DFT results

CIP (space group Pmmn) was studied in HSE06+D3, where its calculated minimum direct band gap equals 4.002 eV and its directionally averaged hole effective mass (harmonic mean) equals 1.714 m_0.
Within HSE, Fe2Co2Ni3 (space group Cmmm) (remark: doubtful: it includes the strain energy of another functional's geometry) is found to have a ΔH_f of -0.12 eV/atom.
TiWO5 (space group Pmc21) (+1.5% uniaxial strain along [100]) was studied in GGA-PBEsol, where its maximum distance from O to its first-shell neighbors equals 1.885 Å and its average strain perpendicular to the loading direction equals -0.295 %.
MgCo6GaC2 (space group Fm-3m) was studied in GGA-PBEsol, where its ΔH_f equals -0.16 eV/atom.
TaMoRuCo4Rh (space group Amm2) (-3% uniaxial strain along [100]) was studied in HSE, where its DOS within ~0.2 eV of E_F equals 0.406 states/eV per atom, its E(ε) − E(0) equals 15.70 meV per atom and its uniaxial stress σ (positive in tension) equals -14.10 GPa.
CoCN2 (space group P63/mmc) was studied in PBEsol+SOC, where its DOS within ~0.2 eV of E_F equals 0.380 states/eV per atom.
Within HISS, Mn6ZnSn (space group Pm) (remark: doubtful: the cells may be in different spin or electronic states, so their differences needn't come from the stated change) is found to have a DOS within ~0.2 eV of E_F of 0.302 states/eV per atom, a degree of spin polarisation around E_F of 6.15 % and a largest atomic spin magnetic moment of 4.054 Bohr magnetons.
Within rev-vdW-DF2, Ga3B5N5As3 (space group P3m1) is found to have a DOS within ~0.4 eV of E_F of 0.304 states/eV per atom.
Within rev-vdW-DF2, CoGeO2 (space group Cm) (remark: not the ground state) is found to have a magnetic moment per atom of 0.00 μB per atom.
Within r²SCAN, NbRuO4 (space group Cmmm) (on the lattice of NbGeO4) is found to have a DOS within ~0.2 eV of E_F of 0.362 states/eV per atom, a degree of spin polarisation around E_F of -58.87 % and a largest atomic spin magnetic moment of 0.978 Bohr magnetons.
Within HSE, FeBi2O6 (space group Pnnm) (at 20 GPa) is found to have a largest atomic spin magnetic moment of 0.998 Bohr magnetons.
Within MACE-MPA-0+D3(BJ) (machine-learned potential), Sr3Bi2Te6 (space group R-3m) is found to have a compression modulus of 37 GPa.
Within EV93, FeRh3Al2 (space group P4/mmm) (-2.4% biaxial strain in the (001) plane) is found to have a DOS within ~0.2 eV of E_F of 0.478 states/eV per atom, a degree of spin polarisation around E_F of -55.97 %, a largest atomic spin magnetic moment of 3.174 Bohr magnetons, a spin-orbit-induced magnetic anisotropy energy (positive for an easy axis) of 0.001 meV per atom, a K_u of 0.017 MJ/m³ and an orbital magnetic moment of the most magnetic element of 0.049 Bohr magnetons.
Hf4ZrFe5 (space group P4/mmm) was studied in GGA-PBEsol, where its ΔH_f equals -0.33 eV/atom.
Within HSE06+D3(BJ), C4H11NO2 (space group P21/c) (at 4.5 GPa) is found to have a calculated minimum direct band gap of 7.145 eV and a directionally averaged hole effective mass (harmonic mean) of 1.379 m_0.
Within optPBE-vdW, Fe2CoPt3 (space group P2/m) is found to have a DOS within ~0.2 eV of E_F of 0.894 states/eV per atom, a degree of spin polarisation around E_F of -57.47 % and a largest atomic spin magnetic moment of 2.958 Bohr magnetons.
Within PET-MAD-S 1.6 (machine-learned potential), LaAgIn5 (space group P4/mmm) is found to have a Hill-averaged shear modulus G_H of 18.58 GPa, a Young's modulus (Voigt–Reuss–Hill average) of 49.57 GPa, a second-order elastic constant C11 of 75.70 GPa, a second-order elastic constant C12 of 26.92 GPa, a second-order elastic constant C13 of 41.44 GPa and a second-order elastic constant C33 of 79.68 GPa.
Within r²SCAN, a sheet of MoReSe4 (+1% uniaxial strain along a shortest lattice vector) is found to have a calculated electronic band gap of 0.00 eV.
In the lab, unstrained WS2 (3R, R3m) shows a smallest direct gap of 2.06 eV (77 K, A exciton transition energy, exciton binding not added). Within MN15, 3R-WS2 (+4.5% shear strain between [1-100] and [11-20]) is found to have a calculated minimum direct band gap of 3.865 eV.
Within r²SCAN, AlGaN2 (space group P3m1) (-1.2% uniaxial strain along [11-20]) is found to have an atomic volume of 10.9 Å^3/atom.
Within AK13, Pb2Zn2SeTe3 (space group P-4m2) is found to have an effective mass of electrons of 1.58 m_0.
ZnY2SiN4 (space group I-42m) was studied in GGA-PBEsol, where its minimum optical phonon frequency ω_min at the Γ point (imaginary modes negative) equals 139.6 cm-1.
Sn2Zr2O (space group P4/mmm) was studied in SCAN, where its DOS within ~0.2 eV of E_F equals 0.657 states/eV per atom.
ZrNb4 (space group C2/m) was studied in GAM, where its DOS within ~0.2 eV of E_F equals 1.590 states/eV per atom.